Simulation summary

Crystal & Symmetry & Method & Result \\
\hline
Ba2PtAg3Sn4 & No. 115 & r²SCAN & heat of formation -0.50 eV per atom \\
Mg2PdAl & No. 194 & r²SCAN & R(450 nm) 48 %; R(550 nm) 64 %; R(633 nm) 63 %; R(650 nm) 62 % \\
SrZnSn(PO4)2 & No. 2 & r2SCAN shifted to the HSE06 gap & zero-frequency electronic refractive index 1.76; ε∞ 3.11; refractive index n (λ = 589 nm) 1.80; birefringence in the long-wavelength limit 0.045; Δn(589 nm) 0.055; Abbe value 30 \\
RbCuVTe3 & No. 11 & r2SCAN+rVV10 & E_above_hull 16 meV atom⁻¹; cohesive energy Ec 3.52 eV per atom; density ρ 5.56 g/cm^3; energy of formation including the spin-orbit interaction -0.613 eV per atom \\
Mg3Ni4In & No. 123 & r²SCAN & ħω_p 5.58 eV; root mean square (RMS) electron velocity on the Fermi surface 5.68 ×10⁵ m/s; λ × ρ0 11.1 ×10⁻¹⁶ Ω m²; ħω_p,min 5.37 eV; largest principal value of ωp 5.68 eV; ρλ product along the best axis 10.9 ×10⁻¹⁶ Ω m² \\
Ca2Cu3GaAl4 & No. 115 & r²SCAN & imaginary part of the dielectric constant due to interband transitions at 3 eV 10; imaginary part of the dielectric constant due to interband transitions at 5 eV 5.2 \\
ScCoSn4 & I4/mcm & r²SCAN & ħω_p 2.71 eV; root mean square (RMS) electron velocity on the Fermi surface 3.90 ×10⁵ m/s; λ × ρ0 28.4 ×10⁻¹⁶ Ω m²; ħω_p,min 2.69 eV; largest principal value of ωp 2.76 eV; ρλ product along the best axis 27.0 ×10⁻¹⁶ Ω m² \\
Y2O2(SeO4) & No. 142 & r²SCAN & B0 126 GPa \\
C17H17NO5 & P-1 & r2SCAN+rVV10 & me* at 5° from a 2.9 m_0; me* at 9° from b 6.2 m_0 \\
Rb3Na2AuSb2 & R-3m & r2SCAN+rVV10 & first-neighbor distance r(Au–Sb) 2.67 Å; first-neighbor distance r(Na–Sb) 3.38 Å; first-neighbor distance r(Rb–Au) 3.44 Å; first-neighbor distance r(Rb–Na) 3.59 Å \\
RbV5Te8 & No. 12 & r2SCAN+rVV10 & magnetization 0.31 T; spin polarization P at the Fermi energy 92 % \\
La5Mg2In & I4/mmm & r²SCAN & heat of formation -0.18 eV per atom \\